Computed values

Formula	Symmetry	Case	Method	Density of states N(E) averaged over approximately E$_{F}$ ± 0.2 eV [states/eV per atom]
C$_{3}$Si$_{5}$	#115	cell parameters taken from Ge$_{5}$C$_{3}$	GGA-PBEsol	0.254
Ni$_{4}$W	#87	-	BEEF-vdW	0.912